{"formula": "monoclinic HfO2", "sg": "P21/c", "case": "Ti on Hf's site next to interstitial N, charge 0, spin 1/2, about C1 symmetry, nucleus: Hf with 7 O at 2.05 to 2.54 Å and 1 N at 2.45 Å, 2.45 Å from the atom with the most spin", "xc": "r2SCAN on HSE06 geometries", "remark": "hardly checked against measurements for such a metal; this charge is never the stable one; the isotropic part lacks core polarization", "¹⁷⁷Hf isotropic hyperfine parameter a_iso [MHz]": 4.56, "¹⁷⁷Hf dipolar HFC A_dip (A∥ = A_iso + 2A_dip) [MHz]": 2.23}